Calculated properties

Compound	Space group	System	Method	Remark	Strain energy [meV per atom]
Sn3S4Se2	P3m1	+2.4% biaxial strain in the (0001) plane	LDA	doubtful: it includes the strain energy of another functional's geometry	17.30